Relaxed structures from a DFT study of S on As's site next to interstitial H in InGaAs2 (P-4m2)

They can include metastable forms and reference structures, such as a clean host or a free molecule. Learned potentials proposed many of the starting structures, and made any amorphous part.

A periodic cell (As127Ga64HIn64S, charge +2), relaxed in HSE06:
257
Lattice="-16.6389 0 11.8528 16.6389 0 11.8528 0 16.6389 -11.8528" pbc="T T T"
As -0.009 14.561 -10.259
Ga 2.063 14.566 -8.888
In -0.007 12.483 -5.927
In 4.135 12.477 -5.918
As 0.011 6.229 -4.347
As -4.157 10.399 -4.339
As 0.005 10.399 -4.339
As 4.157 10.399 -4.328
As -8.32 14.556 -4.331
As -4.163 14.556 -4.326
As 0.011 14.57 -4.347
As 4.162 14.563 -4.337
As 8.313 14.587 -4.312
Ga -2.074 10.399 -2.982
Ga 2.076 10.399 -2.961
Ga -10.393 14.567 -2.961
Ga -6.248 14.572 -2.965
Ga -2.063 14.582 -2.987
Ga 2.082 14.563 -2.968
Ga 6.228 14.564 -2.952
Ga 6.225 10.399 -2.944
As -2.033 8.302 -1.634
As 2.095 8.316 -1.603
As -6.235 12.459 -1.59
As -2.033 12.496 -1.634
As 2.095 12.483 -1.603
As 6.242 12.483 -1.591
As 10.4 16.637 -1.597
In -4.112 8.214 -0.076
In -4.112 12.584 -0.076
In 0.002 4.153 -0.004
In 4.156 4.162 0
In 0.026 8.303 -0.005
In 4.165 8.316 0.004
In 8.32 8.315 0.006
In -8.329 12.543 -0.035
In 0.026 12.495 -0.005
In 4.165 12.483 0.004
In 8.32 12.483 0.006
In 12.481 12.478 0.004
In 4.156 16.636 0
In 12.48 16.632 -0.003
As -3.774 10.399 1.358
As -4.159 2.072 1.595
As -0.001 2.077 1.593
As 4.157 2.084 1.595
As -8.347 6.243 1.605
As -4.157 6.224 1.603
As 0.007 6.233 1.593
As 4.161 6.238 1.597
As 8.319 6.233 1.595
As -12.515 10.399 1.571
S -8.415 10.399 1.617
As 0.095 10.399 1.573
As 4.196 10.399 1.591
As 8.333 10.399 1.593
As 12.483 10.399 1.595
As -12.497 14.569 1.593
As -8.347 14.555 1.605
As -4.157 14.574 1.603
As 0.007 14.565 1.593
As 4.161 14.56 1.597
As 8.319 14.565 1.595
As 12.477 14.559 1.595
H -5.001 10.398 2.288
Ga -6.256 6.199 2.928
Ga -6.256 14.599 2.928
Ga -2.079 2.074 2.961
Ga 2.078 2.084 2.961
Ga 6.235 2.085 2.959
Ga -2.062 6.229 2.965
Ga 2.087 6.238 2.967
Ga 6.241 6.238 2.962
Ga -10.541 10.399 3.029
Ga -1.902 10.399 3.003
Ga 2.142 10.399 2.971
Ga 6.263 10.399 2.964
Ga 10.406 10.399 2.962
Ga 14.556 10.399 2.966
Ga -10.438 14.574 2.967
Ga -2.062 14.57 2.965
Ga 2.087 14.561 2.967
Ga 6.241 14.56 2.963
Ga 10.398 14.561 2.96
Ga 14.553 14.56 2.964
Ga -6.737 10.399 3.286
As -2.085 -0.001 4.333
As 2.079 0.006 4.327
As -6.242 4.157 4.331
As -2.076 4.155 4.33
As 2.083 4.161 4.334
As 6.239 4.16 4.332
As -10.404 8.31 4.335
As -2.068 8.316 4.33
As 2.087 8.319 4.333
As 6.243 8.318 4.33
As 10.401 8.318 4.328
As -14.567 12.483 4.328
As -10.404 12.488 4.335
As -2.068 12.483 4.33
As 2.087 12.48 4.333
As 6.243 12.48 4.33
As 10.401 12.48 4.328
As 14.557 12.48 4.33
As -6.286 8.272 4.355
As -6.286 12.527 4.354
In -4.165 0 5.927
In 0 0.01 5.917
In 4.151 0.006 5.926
In 8.313 0.01 5.922
In -8.325 4.15 5.922
In -4.154 4.159 5.922
In 0.004 4.158 5.927
In 4.163 4.162 5.929
In 8.318 4.159 5.924
In 12.474 4.16 5.927
In -12.504 8.322 5.935
In 0.015 8.315 5.937
In 4.167 8.316 5.926
In 8.322 8.315 5.918
In 12.477 8.314 5.921
In 16.632 8.315 5.926
In -4.14 8.353 5.932
In -4.14 12.446 5.932
In 0.015 12.483 5.937
In 4.167 12.483 5.926
In 8.322 12.483 5.918
In 12.477 12.485 5.921
In 4.163 16.636 5.929
In -8.369 8.299 5.991
In -8.369 12.5 5.991
As -12.482 2.077 7.521
As -8.322 2.076 7.521
As -4.163 2.081 7.519
As -0.002 2.081 7.521
As 4.157 2.083 7.521
As 8.317 2.083 7.521
As 12.476 2.078 7.519
As -12.476 6.235 7.516
As -8.325 6.211 7.541
As -4.166 6.25 7.501
As 0.003 6.236 7.522
As 4.166 6.244 7.529
As 8.319 6.242 7.522
As 12.476 6.242 7.527
As -8.328 10.399 7.542
As -4.163 10.399 7.543
As 0.005 10.399 7.522
As 4.161 10.399 7.518
As 8.322 10.399 7.514
As -4.166 14.549 7.501
As 0.003 14.562 7.522
As 4.166 14.554 7.529
Ga -10.403 2.084 8.884
Ga -6.241 2.087 8.884
Ga -2.081 2.088 8.886
Ga 2.077 2.079 8.888
Ga 6.235 2.075 8.884
Ga 10.398 2.072 8.884
Ga -14.557 6.235 8.885
Ga -10.411 6.235 8.901
Ga -6.233 6.243 8.892
Ga -2.081 6.247 8.881
Ga 2.082 6.234 8.891
Ga 6.246 6.232 8.892
Ga 10.391 6.226 8.888
Ga 14.576 6.216 8.866
Ga -6.245 10.399 8.912
Ga -2.064 10.399 8.901
Ga 2.085 10.399 8.891
Ga 6.242 10.399 8.869
Ga 10.403 10.399 8.863
Ga -6.233 14.555 8.892
Ga -2.081 14.552 8.881
Ga 2.082 14.564 8.891
As -2.086 4.168 10.249
As -2.086 16.631 10.249
As -10.407 0.003 10.256
As -6.239 0.004 10.259
As -2.078 0.006 10.254
As 2.08 0 10.255
As 6.236 0.004 10.261
As -14.558 4.16 10.255
As -10.403 4.155 10.261
As -6.239 4.162 10.255
As 2.075 4.157 10.256
As 6.232 4.157 10.256
As 10.4 4.156 10.259
As 14.561 4.153 10.254
As -10.397 8.316 10.262
As -6.24 8.317 10.263
As -2.083 8.318 10.257
As 2.07 8.318 10.254
As 6.222 8.339 10.264
As 10.404 8.339 10.263
As -6.24 12.482 10.263
As -2.083 12.48 10.257
As 2.07 12.48 10.254
As 6.222 12.46 10.264
In -12.488 0.013 11.849
In -8.326 0.008 11.838
In -4.156 0.02 11.848
In 0.002 0.007 11.849
In 8.319 0.002 11.85
In 16.632 -0.001 11.848
In 4.151 4.146 11.849
In 12.482 4.14 11.848
In -8.32 4.158 11.85
In -4.159 4.166 11.85
In -0.006 4.161 11.848
In 8.313 4.152 11.838
In 8.31 8.255 11.818
In -4.158 8.32 11.857
In -0.006 8.316 11.855
In 4.136 8.299 11.853
In -0.006 12.483 11.855
In 4.136 12.499 11.853
As -8.321 2.073 13.447
As -4.159 2.087 13.448
As -0.001 2.082 13.445
As 4.157 2.075 13.448
As 8.318 2.086 13.447
As -4.162 6.24 13.448
As -0.009 6.237 13.446
As 4.142 6.229 13.446
As -0.008 10.399 13.444
Ga -6.24 2.086 14.809
Ga -2.079 2.085 14.814
Ga 2.078 2.076 14.813
Ga 6.235 2.074 14.812
Ga 10.399 2.074 14.809
Ga -6.241 6.238 14.813
Ga -2.085 6.238 14.817
Ga 2.063 6.232 14.818
Ga 6.201 6.224 14.82
Ga 2.052 10.399 14.829
As -10.405 0.005 16.185
As -6.242 0.003 16.184
As -2.076 0.004 16.183
As 2.082 -0.001 16.186
As 6.239 -0.001 16.185
As 10.397 0 16.184
As -6.242 4.159 16.184
As -2.085 4.161 16.186
As 2.079 4.154 16.18
As 6.234 4.154 16.185
As -2.082 8.318 16.183
As 2.072 8.316 16.181
In -4.154 0.001 17.775
In 0.004 0.001 17.779
In 8.318 0 17.777
In 0 4.149 17.77
In 4.151 4.153 17.779
As -0.002 2.078 19.373
Ga -2.081 2.072 20.739
Ga 2.077 2.081 20.741
As 2.075 0.002 22.109

A periodic cell (As127Ga64HIn64S), relaxed in HSE06:
257
Lattice="-16.6389 0 11.8528 16.6389 0 11.8528 0 16.6389 -11.8528" pbc="T T T"
As -0.03 14.559 -10.262
Ga 2.038 14.559 -8.892
In -4.161 12.48 -5.925
In -0.003 12.475 -5.93
As -0.002 6.239 -4.333
As -4.157 10.402 -4.326
As 0.001 10.398 -4.331
As 4.16 10.396 -4.331
As -8.314 14.559 -4.322
As -4.157 14.559 -4.328
As 0.011 14.559 -4.34
As 4.17 14.559 -4.337
As 8.318 14.559 -4.324
Ga 2.078 6.238 -2.965
Ga -2.076 10.394 -2.965
Ga 2.085 10.393 -2.967
Ga 6.234 10.388 -2.95
Ga -10.399 14.559 -2.959
Ga -6.235 14.559 -2.955
Ga -2.064 14.559 -2.978
Ga 2.094 14.559 -2.973
Ga 6.25 14.559 -2.96
Ga 10.381 14.559 -2.955
Ga -6.223 10.412 -2.939
As -2.077 8.318 -1.595
As 2.08 8.316 -1.594
As -6.214 12.504 -1.555
As -2.05 12.484 -1.606
As 2.099 12.477 -1.606
As 6.241 12.476 -1.593
As -6.214 16.615 -1.555
As -2.05 16.634 -1.606
In -4.159 4.172 0.002
In -0.002 4.159 -0.001
In 4.153 4.161 -0.005
In -4.156 8.343 -0.001
In 0.002 8.316 0
In 4.156 8.314 0.008
In 8.32 8.322 0
In -8.329 12.45 -0.007
In -4.099 12.512 0.01
In 0.029 12.47 -0.011
In 4.169 12.477 0.003
In 8.321 12.478 -0.001
In 12.478 12.475 0.001
In -4.099 16.607 0.01
As -8.454 14.559 1.512
S -3.964 14.559 1.524
As -4.161 2.087 1.594
As -0.005 2.08 1.594
As 4.15 2.083 1.588
As -8.32 6.235 1.596
As -0.001 6.237 1.596
As 4.159 6.236 1.6
As 8.319 6.245 1.597
As -4.16 6.257 1.595
As -12.489 10.396 1.588
As -8.333 10.388 1.601
As -4.154 10.431 1.598
As 0.006 10.398 1.593
As 4.163 10.398 1.598
As 8.32 10.401 1.597
As 12.478 10.393 1.594
As -12.546 14.559 1.589
As 0.056 14.559 1.566
As 4.176 14.559 1.595
As 8.322 14.559 1.593
As 12.469 14.559 1.592
Ga -10.468 14.559 2.946
Ga -2.026 14.559 2.888
Ga -6.24 2.078 2.964
Ga -2.084 2.082 2.963
Ga 2.074 2.078 2.962
Ga 6.218 2.083 2.971
Ga -10.397 6.236 2.968
Ga -6.241 6.232 2.966
Ga -2.081 6.242 2.962
Ga 2.078 6.236 2.965
Ga 6.242 6.244 2.968
Ga 10.398 6.248 2.966
Ga -10.421 10.397 2.971
Ga -6.247 10.375 2.954
Ga -2.072 10.401 2.962
Ga 2.085 10.398 2.964
Ga 6.243 10.4 2.968
Ga 10.399 10.402 2.964
Ga 14.555 10.398 2.963
Ga 2.108 14.559 2.967
Ga 6.25 14.559 2.967
Ga 10.396 14.559 2.964
Ga 14.541 14.559 2.963
Ga -7.07 14.559 3.515
As -2.085 0.001 4.331
As 2.072 0 4.331
As -6.239 4.153 4.335
As -2.082 4.162 4.332
As 2.079 4.157 4.332
As 6.24 4.166 4.334
As -10.399 8.314 4.334
As -6.241 8.306 4.331
As -2.08 8.323 4.33
As 2.079 8.318 4.33
As 6.245 8.324 4.339
As 10.4 8.327 4.335
As -14.567 12.48 4.331
As -10.413 12.469 4.327
As -2.089 12.502 4.294
As 2.085 12.479 4.33
As 6.243 12.48 4.336
As 10.398 12.481 4.333
As 14.554 12.479 4.331
As -2.089 16.617 4.294
As -6.225 12.398 4.351
H -8.324 14.559 4.529
In -8.316 0 5.933
In -4.161 0 5.928
In -0.003 0.004 5.923
In 4.157 0.005 5.923
In 8.317 0.018 5.929
In -8.313 4.15 5.939
In -12.48 4.162 5.925
In -4.16 4.16 5.93
In -0.001 4.161 5.925
In 4.16 4.161 5.927
In 8.318 4.158 5.933
In 12.478 4.158 5.925
In -12.479 8.319 5.927
In -8.321 8.322 5.933
In -4.161 8.322 5.925
In 0 8.321 5.925
In 4.159 8.318 5.925
In 8.325 8.33 5.939
In 12.479 8.32 5.93
In 16.638 8.319 5.925
In -12.482 12.474 5.923
In -8.321 12.462 5.93
In -4.15 12.489 5.924
In -0.009 12.492 5.905
In 4.162 12.479 5.929
In 8.323 12.48 5.933
In -4.149 16.63 5.924
In -0.009 16.627 5.905
As -12.483 2.083 7.518
As -8.308 2.069 7.541
As -4.158 2.078 7.526
As 0.001 2.082 7.522
As 4.16 2.083 7.522
As 8.305 2.093 7.543
As 12.478 2.077 7.517
As -12.481 6.239 7.522
As -8.319 6.236 7.523
As -4.161 6.241 7.522
As -0.002 6.241 7.52
As 4.158 6.241 7.522
As 8.32 6.244 7.523
As 12.478 6.239 7.522
As -8.334 10.386 7.543
As -4.161 10.403 7.517
As -0.01 10.41 7.507
As 4.156 10.397 7.518
As 8.331 10.411 7.541
As -4.17 14.559 7.526
As -0.007 14.559 7.515
As 4.16 14.559 7.523
Ga -10.405 2.082 8.888
Ga -6.223 2.068 8.914
Ga -2.076 2.086 8.887
Ga 2.085 2.087 8.886
Ga 6.234 2.092 8.903
Ga 10.394 2.084 8.889
Ga 14.554 2.08 8.885
Ga -10.401 6.239 8.89
Ga -6.24 6.237 8.891
Ga -2.081 6.242 8.888
Ga 2.078 6.242 8.888
Ga 6.238 6.241 8.891
Ga 10.399 6.242 8.892
Ga 14.558 6.238 8.888
Ga -6.245 10.396 8.889
Ga -2.085 10.399 8.885
Ga 2.071 10.404 8.88
Ga 6.234 10.398 8.888
Ga -2.086 14.559 8.886
Ga 2.075 14.559 8.885
As 2.099 0.003 10.247
As -10.408 0.006 10.254
As 6.241 0.003 10.26
As 10.402 0.005 10.259
As -14.565 4.156 10.251
As -10.402 4.16 10.257
As -6.24 4.157 10.265
As -2.077 4.161 10.258
As 2.08 4.163 10.258
As 6.233 4.168 10.268
As 10.402 4.163 10.26
As 14.558 4.159 10.256
As -10.406 8.311 10.268
As -6.237 8.316 10.26
As -2.081 8.32 10.256
As 2.074 8.324 10.251
As 6.237 8.319 10.257
As 10.399 8.323 10.265
As -6.237 12.475 10.259
As -2.084 12.479 10.254
As 2.072 12.479 10.251
As 6.231 12.474 10.254
In -8.329 0.03 11.846
In 0.029 0.01 11.842
In 16.633 0.001 11.85
In 4.154 8.319 11.848
In -0.006 12.479 11.85
In -12.49 -0.001 11.852
In 4.169 0.003 11.856
In 8.321 0.002 11.852
In 12.478 0.005 11.853
In -4.156 4.137 11.851
In -8.325 4.165 11.855
In 0.002 4.164 11.853
In 4.156 4.166 11.86
In 8.32 4.158 11.853
In -4.159 8.308 11.855
In -0.002 8.321 11.851
In 8.314 8.315 11.855
In 4.148 12.481 11.852
As 0.006 2.082 13.445
As 8.32 2.079 13.45
As -4.16 6.223 13.448
As -0.001 6.242 13.448
As -0.005 10.4 13.447
As -4.154 2.049 13.451
As -8.333 2.092 13.454
As 4.163 2.082 13.451
As 4.159 6.244 13.453
Ga -6.247 2.105 14.807
Ga -2.072 2.079 14.815
Ga 2.085 2.082 14.817
Ga 6.243 2.079 14.82
Ga -2.081 6.238 14.815
Ga 2.078 6.244 14.818
Ga 2.074 10.402 14.814
As -10.413 0.01 16.18
As 2.085 0.001 16.183
As 6.243 -0.001 16.189
As 10.398 -0.001 16.186
As -6.224 0.082 16.204
As -6.241 4.174 16.184
As -2.08 4.157 16.183
As 2.079 4.162 16.183
As 6.245 4.156 16.192
As -2.082 8.318 16.185
As 2.079 8.322 16.185
In 4.162 0.001 17.782
In 0 4.158 17.778
As -0.01 2.07 19.36
Ga 2.071 2.076 20.732
As -2.084 0.001 22.107
As 2.072 0.001 22.104

A periodic cell (As127Ga64HIn64S, charge +2), relaxed in DD-r2SCAN (8% exact exchange):
257
Lattice="-16.5781 0 11.8196 16.5781 0 11.8196 0 16.5781 -11.8196" pbc="T T T"
As -0.009 14.508 -10.225
Ga -2.078 14.507 -8.862
Ga 2.055 14.513 -8.862
In -4.147 12.439 -5.914
In -0.007 12.437 -5.909
In 4.12 12.431 -5.9
As 0.011 6.206 -4.329
As -4.142 10.361 -4.321
As 0.005 10.361 -4.322
As 4.142 10.361 -4.31
As -8.29 14.503 -4.314
As -4.148 14.502 -4.308
As 0.011 14.517 -4.329
As 4.147 14.51 -4.32
As 8.283 14.534 -4.296
Ga -2.067 10.361 -2.971
Ga 2.068 10.361 -2.951
Ga -10.355 14.513 -2.951
Ga -6.225 14.519 -2.955
Ga -2.056 14.529 -2.977
Ga 2.074 14.51 -2.958
Ga 6.202 10.361 -2.935
Ga 6.205 14.51 -2.942
As -2.027 8.272 -1.631
As 2.086 8.286 -1.6
As -6.213 12.413 -1.588
As 2.086 12.437 -1.6
As 6.219 12.437 -1.589
As -2.027 12.451 -1.631
As 10.362 16.576 -1.595
In -4.099 8.182 -0.075
In -4.099 12.54 -0.075
In 0.001 4.138 -0.003
In 4.14 4.147 0.002
In 0.025 8.273 -0.003
In 4.149 8.286 0.005
In 8.289 8.285 0.007
In 0.025 12.449 -0.003
In 4.149 12.437 0.005
In 8.289 12.438 0.007
In 12.435 12.433 0.006
In -12.458 12.454 0.001
In -8.298 12.494 -0.033
In 4.14 16.575 0.002
In 12.434 16.572 -0.002
As -3.764 10.361 1.359
As -4.144 2.064 1.596
As -0.002 2.069 1.593
As 4.142 2.077 1.595
As -8.316 6.222 1.606
As -4.142 6.201 1.605
As 0.006 6.21 1.594
As 4.145 6.216 1.597
As 8.288 6.21 1.596
As -12.468 10.361 1.571
S -8.378 10.361 1.617
As 0.091 10.361 1.575
As 4.179 10.361 1.592
As 8.302 10.361 1.594
As 12.437 10.361 1.596
As -12.451 14.516 1.593
As -8.316 14.5 1.606
As -4.142 14.521 1.605
As 0.006 14.512 1.595
As 4.145 14.507 1.597
As 8.288 14.512 1.596
As 12.431 14.505 1.596
H -5 10.361 2.277
Ga -6.234 6.177 2.922
Ga -6.233 14.545 2.922
Ga -2.071 2.067 2.954
Ga 2.071 2.076 2.954
Ga 6.212 2.077 2.952
Ga -2.055 6.206 2.958
Ga 2.079 6.215 2.961
Ga 6.218 6.215 2.956
Ga 10.36 6.215 2.954
Ga -10.501 10.361 3.022
Ga -1.899 10.361 2.998
Ga 2.133 10.361 2.965
Ga 6.239 10.361 2.957
Ga 10.368 10.361 2.955
Ga 14.502 10.361 2.96
Ga -10.399 14.521 2.96
Ga -2.055 14.517 2.958
Ga 2.079 14.508 2.961
Ga 6.218 14.507 2.956
Ga 10.36 14.508 2.954
Ga -6.692 10.361 3.27
As -2.077 -0.001 4.319
As 2.071 0.006 4.312
As -6.219 4.142 4.317
As -2.069 4.14 4.316
As 2.075 4.145 4.319
As 6.216 4.145 4.318
As -6.261 8.243 4.339
As -10.365 8.281 4.319
As -2.061 8.285 4.317
As 2.078 8.288 4.319
As 6.22 8.288 4.315
As 10.362 8.288 4.313
As -14.514 12.437 4.314
As -10.365 12.442 4.319
As -2.061 12.438 4.317
As 2.078 12.434 4.319
As 6.22 12.434 4.315
As 10.362 12.435 4.313
As 14.504 12.434 4.316
As -6.261 12.479 4.339
In -8.291 0 5.909
In -4.15 0 5.912
In 0 0.011 5.902
In 4.136 0.006 5.911
In 8.283 0.01 5.907
In -8.295 4.134 5.907
In -4.139 4.143 5.907
In 0.004 4.143 5.912
In 4.147 4.147 5.914
In 8.287 4.144 5.909
In 12.428 4.145 5.912
In -12.458 8.291 5.92
In -4.125 8.321 5.917
In 0.015 8.285 5.922
In 4.151 8.285 5.911
In 8.291 8.285 5.903
In 12.431 8.283 5.906
In 16.571 8.285 5.911
In -4.125 12.401 5.917
In 0.015 12.438 5.922
In 4.151 12.437 5.911
In 8.291 12.437 5.903
In 4.147 16.575 5.914
In -8.338 8.27 5.974
In -8.338 12.453 5.974
As -12.437 2.069 7.505
As -8.291 2.069 7.505
As -4.148 2.074 7.503
As -0.002 2.073 7.505
As 4.141 2.075 7.505
As 8.287 2.076 7.505
As 12.43 2.071 7.503
As -12.431 6.212 7.5
As -8.295 6.189 7.524
As -4.151 6.226 7.485
As 0.003 6.213 7.506
As 4.15 6.222 7.513
As 8.288 6.22 7.506
As 12.43 6.22 7.512
As -8.297 10.361 7.526
As -4.148 10.361 7.527
As 0.004 10.361 7.506
As 4.145 10.361 7.502
As 8.291 10.361 7.498
As -4.151 14.496 7.485
As 0.003 14.51 7.506
As 4.151 14.501 7.513
Ga 14.522 6.194 8.842
Ga 6.219 10.361 8.846
Ga 10.364 10.361 8.839
Ga -14.509 2.073 8.864
Ga -10.366 2.077 8.861
Ga -6.218 2.08 8.861
Ga -2.074 2.08 8.863
Ga 2.069 2.071 8.864
Ga 6.212 2.068 8.861
Ga 10.36 2.065 8.861
Ga -14.504 6.213 8.861
Ga -10.373 6.212 8.877
Ga -6.21 6.22 8.869
Ga -2.073 6.224 8.857
Ga 2.074 6.212 8.868
Ga 6.223 6.209 8.869
Ga 10.353 6.203 8.865
Ga -6.222 10.361 8.889
Ga -2.057 10.361 8.877
Ga 2.077 10.361 8.867
Ga -6.21 14.502 8.869
Ga -2.073 14.499 8.858
Ga 2.074 14.511 8.868
As -10.369 0.003 10.226
As -6.217 0.004 10.229
As -2.071 0.006 10.223
As 2.073 -0.001 10.224
As 6.213 0.004 10.23
As -14.505 4.145 10.224
As -10.365 4.141 10.23
As -6.216 4.147 10.225
As 2.067 4.142 10.226
As 6.209 4.142 10.226
As 10.361 4.141 10.229
As 14.507 4.138 10.223
As -2.078 4.152 10.219
As -10.359 8.285 10.231
As -6.217 8.286 10.232
As -2.075 8.288 10.226
As 2.062 8.288 10.223
As 6.199 8.309 10.233
As 10.365 8.309 10.232
As -6.217 12.436 10.232
As -2.075 12.434 10.226
As 2.062 12.435 10.223
As 6.199 12.414 10.233
As -2.078 16.57 10.219
In -12.442 0.013 11.818
In -8.296 0.007 11.807
In -4.141 0.02 11.816
In 0.001 0.007 11.817
In 8.289 0.002 11.818
In 16.571 -0.001 11.816
In -8.289 4.142 11.818
In -0.007 4.146 11.816
In 4.136 4.131 11.818
In 8.282 4.138 11.807
In 12.437 4.125 11.816
In -4.144 4.151 11.818
In 8.28 8.228 11.787
In -4.143 8.289 11.825
In -0.006 8.285 11.823
In 4.12 8.269 11.821
In -0.006 12.437 11.823
As -8.291 2.065 13.415
As -4.144 2.08 13.415
As -0.002 2.075 13.413
As 4.142 2.067 13.415
As 8.287 2.079 13.415
As -4.147 6.217 13.415
As -0.009 6.214 13.414
As 4.127 6.206 13.413
As -0.007 10.361 13.412
Ga -6.217 2.078 14.769
Ga -2.071 2.078 14.774
Ga 2.071 2.068 14.773
Ga 6.212 2.067 14.772
Ga 10.361 2.066 14.769
Ga -2.078 6.215 14.777
Ga 2.055 6.21 14.778
Ga 6.179 6.202 14.779
Ga 2.045 10.361 14.789
As -10.367 0.005 16.137
As -6.219 0.003 16.136
As -2.069 0.004 16.136
As 2.075 -0.001 16.139
As 6.216 0 16.137
As 10.359 0 16.136
As -6.219 4.144 16.136
As -2.077 4.146 16.139
As 2.071 4.139 16.132
As 6.211 4.14 16.137
As -2.074 8.288 16.136
As 2.064 8.286 16.133
In -4.139 0.002 17.727
In 0.004 0.002 17.731
In 0 4.134 17.722
In 4.136 4.138 17.73
As -0.002 2.071 19.325
Ga -2.074 2.064 20.682
As 2.067 0.002 22.045
